Simulation summary

At the PET-OMat-S (machine-learned potential) level, Mg4CoPd2Ag in #166 (remark: not the ground state) shows an E_f of -0.35 eV per atom. According to PET-OMat-S (machine-learned potential), W2RuCo5 in #38 has a B_0 of 257 GPa. At the r²SCAN-L level, Sr2Cr2O5 in #47 (↑↓↑↓ spin stacking of (001) planes) shows an average volume per atom of 12.7 Å^3/atom. At the LDA level, AgC5N6H3 in #14 (+2.4% strain along [001], no Poisson relaxation) shows a calculated smallest direct gap of 1.727 eV. According to PBEsol, Cd4HgSe2Te3 in #160 (at 2 GPa) has an average volume per atom of 30.6 Å^3/atom. At the PET-MAD-S 1.6 (machine-learned potential) level, cadmium(II) selenide in #225 (+5.4% [110]/[001] shear strain) shows an E(ε) − E(0) of 6.052 meV atom⁻¹ and a shear stress τ of 1.572 GPa. At the PBEsol level, Ru3CuCo3 in #160 shows an E_f of 0.21 eV per atom. According to GFN1-xTB (tight binding), Si7C3 in #8 has an average volume per atom of 15.1 Å^3/atom. According to HSE06, Ti2Cu2WRu3 in #99 has a B_0 of 215 GPa. At the BEEF-vdW level, Co4Pd4PtNi4 in I4/m shows a calculated bandgap of 0.00 eV. At the MACE-MPA-0 (machine-learned potential) level, MgCd3TeSe3 in #160 (remark: without LO-TO splitting) shows a highest optical phonon frequency at Γ of 242 cm⁻¹. At the r²SCAN+D3(BJ) level, SnV2S6 in #12 (ferromagnetic) shows an average volume per atom of 19.7 Å^3/atom. At the PBEsol level, TlKIn2O2 in Cm (at 2 GPa) shows an electronic density of states near the Fermi level (within about 0.2 eV) of 0.126 states/eV per atom. According to HSE06, Pb2Mg5S4Se3 in R3m has a calculated bandgap of 1.37 eV. According to LDA, GaCoF6 in #148 (at 5 GPa) has a magnetization M of 0.50 Bohr magnetons per atom. According to HSE06, zinc tungsten oxide in #13 (at 20 GPa) has a distance from zinc to the furthest atom in its first coordination sphere of 2.098 angstrom and a volume strain ε_V of -9.504 %. At the HSE06 level, FeSnPb in #46 (remark: doubtful) shows an average volume per atom of 21.9 Å^3/atom. At the rev-vdW-DF2 level, MoPtSe2Te2 in Cm shows an electronic density of states near the Fermi level (within about 0.2 eV) of 0.569 states/eV per atom. At the M11-L level, RbVP2O8 in #12 (remark: doubtful) shows an effective mass of electrons of 1.42 m₀. According to TM, Ba2OsP2 in #139 (at 1 GPa) has an electronic density of states near the Fermi level (within about 0.2 eV) of 0.429 states/eV per atom, a spin polarization near the Fermi level of -44.88 % and a largest local magnetic moment (spin contribution) of 0.294 Bohr magnetons. According to HSE06+BSE, BaGeAs2O8 in #12 has an exciton binding energy (lowest direct state) of 0.754 eV, a lowest dipole-allowed exciton energy of 4.290 eV, a reflectance R at λ = 589 nm of 9.318 % and a refractive index at 589 nm of 1.879. According to r²SCAN, Ba2ScAgO4 in #123 has a B_0 of 91 GPa. At the AK13 level, AgSc2AlO5 in #156 shows an effective mass of electrons of 0.92 m₀. At the PBEsol level, In3AsSb2 in #8 (+1.6% strain along [010], no Poisson relaxation) shows an average nearest-neighbor distance of 2.901 angstrom, a shortest bond length from In to its first coordination sphere of 2.823 angstrom and a distance from indium to the furthest atom in its first coordination sphere of 3.727 angstrom. At the SevenNet-0 (machine-learned potential) level, MnIrCoAl in #131 shows an E − E(F-43m ordering) of 74.61 meV atom⁻¹. According to LC-ωPBE, Sn3PtS7Te in R3m (+2% uniaxial strain along [0001]) has a calculated smallest direct gap of 5.588 eV. At the HISS level, CoPt7 in #225 ((001) biaxial strain, ε_∥ = +2%, ε_⊥ = 0) shows a calculated bandgap of 0.00 eV. At the r²SCAN level, Pt3Ni3PdSi2 in #119 (at 6 GPa) shows a reflectance R at λ = 589 nm of 63.06 %, a refractive index at 589 nm of 2.625, a k at 589 nm of 3.910, a refractive index at 193 nm of 1.280 and a k at 193 nm of 1.695. According to r²SCAN, Zr2CrMnCo2 in #63 (remark: doubtful: it relaxed to a cell whose proportions differ from the given one's by over 8%) has a magnetization M of 1.11 Bohr magnetons per atom. According to DD-RSH-CAM, KCN5O2 in #9 (-1.5% biaxial strain parallel to (001)) has a calculated bandgap of 6.63 eV. According to LAK, PtZr3S6Se2 in #166 (+1.6% strain along [0001], no Poisson relaxation) has a calculated smallest direct gap of 0.955 eV. According to ωB97X, AuAgCl6 in #149 (remark: doubtful) has a calculated smallest direct gap of 5.706 eV.